MS0 gives trigonal molybdenum mononitride [P31c] a density of states within about 0.4 eV of the Fermi energy of 0.380 states/eV per atom. optB88-vdW gives Cl substituting for Se (site 5 of 5) in NbW3Se5Te3 [P1] (1 in 10) a density of states within about 0.4 eV of the Fermi energy of 0.384 states/eV per atom. PBEsol gives AuCu4Zn4 [I4/mmm] a density of states within about 0.4 eV of the Fermi energy of 0.274 states/eV per atom. PBEsol predicts that tetragonal Mn2CoNi5 [P4/mmm] has a density of states within about 0.4 eV of the Fermi energy of 1.289 states/eV per atom, a near-E_F spin polarization of 21.27 % and a highest spin moment of any atom of 2.972 μB. mBEEF gives tetragonal Mo7Ag [P4/mmm] a density of states within about 0.4 eV of the Fermi energy of 0.802 states/eV per atom. r2SCAN+D3(BJ) predicts that Al substituting for Ta in 2H-TaSe2 [P63/mmc] (1 in 8) (remark: doubtful: the cells may differ in a second way, such as a distortion that only some of them made, so their differences needn't come from the stated change) has a density of states within about 0.4 eV of the Fermi energy of 0.465 states/eV per atom. HSE12 predicts that the neutral N self-interstitial in tetragonal ZrTi5N6 [P4/mmm] (supercell size: 48 atoms) has a density of states within about 0.4 eV of the Fermi energy of 0.280 states/eV per atom. vdW-DF2 predicts that hexagonal RuSn8 [P-62m] has a density of states within about 0.4 eV of the Fermi energy of 0.669 states/eV per atom. PBEsol predicts that Sc5In4Ga [P4/mmm] has a density of states within about 0.4 eV of the Fermi energy of 0.845 states/eV per atom. PBEsol gives a Pb-on-Cu substitution in orthorhombic Cu2SnTe3 [Imm2] (site fraction 1/10) (remark: doubtful: it relaxed to a cell whose proportions differ from the given one's by over 8%) a density of states within about 0.4 eV of the Fermi energy of 0.322 states/eV per atom. rVV10 predicts that trigonal Mo2V2S3Te5 [P3m1] has a density of states within about 0.4 eV of the Fermi energy of 0.367 states/eV per atom, a near-E_F spin polarization of -17.06 % and a highest spin moment of any atom of 0.897 μB. TM gives Au2AgTe4 [C2/c] a density of states within about 0.4 eV of the Fermi energy of 0.416 states/eV per atom.